DFT results

We ran GGA-PBEsol on delafossite AlCuO2 in R-3m, no. 166 (at 2 gigapascals) and found that its arithmetic mean of the Voigt and Reuss shear moduli is 83.13 GPa, its E_VRH is 217.7 GPa, its stiffness matrix element C11 is 313.6 GPa, its stiffness matrix element C12 is 81.68 GPa and its stiffness matrix element C13 is 99.88 GPa.